Calculated properties

formula; space group; system; method; remark; result
SnSi3CGe3; Cm; +1.5% biaxial strain in the (010) plane, other dimensions held; LDA; -; calculated energy gap 0.00 eV
Sr2TiSnO6; I4/m; -2.4% biaxial strain in the (001) plane; PBE; -; "unit cell dimension a 5.514 Å; lattice constant c 8.258 Å; density 5.790 g/cc; average nearest-neighbour interatomic distance 2.096 Å; min. Sn–1NN distance 2.035 Å; distance from Sn to its farthest first-shell neighbor 2.106 Å"
potassium hexafluorobromate; R-3, no. 148; -; PBEsol; -; cell volume per atom 15.1 Å³ per atom
Co7PtGe7Si; Cm, no. 8; -2% biaxial strain in the (010) plane; PBEsol; -; cell volume per atom 12.9 Å³ per atom
ε-Ti2N; P42/mnm; -3% uniaxial strain along [100]; MACE-MPA-0 (machine-learned potential); without LO-TO splitting; top zone-centre optical mode 575 1/cm
Ba2SrZr2SnO9; P3m1; at 16 GPa; PBE; -; ΔV/V -8.529 %
Ga2TeSe; P-3m1, no. 164; -; MACE-MPA-0+D3(BJ) (machine-learned potential); -; cell volume per atom 27.0 Å³ per atom
CuAu-ordered GaAlN2; P-4m2; -1.5% biaxial strain in the (110) plane; PBEsol; -; "unit cell dimension a 3.144 Å; lattice constant c 4.356 Å; density 4.813 g/cc; average nearest-neighbour interatomic distance 1.900 Å; min. N–1NN distance 1.887 Å; distance from N to its farthest first-shell neighbor 1.939 Å"
Al3InP2As2; Pmm2, no. 25; +1.6% uniaxial strain along [100]; PBE; -; "hole effective mass (harmonic mean over directions) 0.242 m0; total energy per atom referenced to zero strain 1.872 meV atom⁻¹; uniaxial stress σ (positive in tension) 1.603 GPa"
tantalum niobium nitride (Ta3Nb5N8); Imm2, no. 44; +1.2% uniaxial strain along [001]; PBE; -; "unit cell dimension a 2.969 Å; length of lattice vector b 22.31 Å; lattice constant c 5.219 Å; density 10.76 g/cc; average nearest-neighbour interatomic distance 2.209 Å; min. Nb–1NN distance 2.216 Å"
La-Ag compound LaAg; Pm-3m, no. 221; -; LDA; -; "electronic DOS in a window of about ±0.2 eV centered on the Fermi energy 1.040 states/eV per atom; mean carrier speed at the Fermi energy 4.871 10⁵ m/s"
Eu-Yb-Mg-Bi compound EuYbMg4Bi4; C2/m, no. 12; -; SevenNet-0 (machine-learned potential); -; bulk modulus 30 GPa